Simulation summary

BaIn4Pb4 (I4/mmm) | r2SCAN meta-GGA | bandwidth of hyperbolic dispersion 0.00 eV | C*_ab 2 | CIELAB lightness 87 | red–green coordinate a* 2 | color coordinate b* -1 | lowest principal plasma energy 4.41 eV